DFT results

Formula  Symmetry  Case  Theory  Surface energy [J/m²]
Y5AsSb4  I4/mmm  (100) face, thickness t = 6.4 Å  r2SCAN  1.24